First-principles data

formula & case & functional & result \\
\hline
pristine W(110) & reaction C8H20NSi* + H2O → SiMe2(nBu)(NMe2) + OH* at a full inhibitor layer of butyl(dimethylamino)dimethylsilane (bound by SiMe2(nBu)(NMe2) → SiC8H20N* + ½ H2; 2.0 per nm²), 1.48 nm² cell & r2SCAN+rVV10 & q$_{Bader}$ of the reacting C atom at the transition state -1.20 e; q$_{Bader}$ of the reacting N atom at the transition state -1.46 e; q$_{Bader}$ of the reacting O atom at the transition state -1.25 e; q$_{Bader}$ of the reacting H atom at the transition state 0.49 e \\
native cobalt oxide, modelled as wurtzite CoO(0001) with 5.7 bridging OH/nm² & tricarbonyl(trimethylenemethane)ruthenium adsorbed on a full inhibitor layer of ethanol (bound by EtOH + OH* → C2H5O* + H2O; 5.7 per nm²), 1.40 nm² cell & r2SCAN+rVV10 & nearest-neighbor distance from the molecule's C to inhibitor H 2.75 Å; Δz of the precursor's Ru from the undisturbed layer's top heavy atom, positive above it 3.0 Å; net charge of the adsorbed molecule by Bader charge analysis -0.02 e \\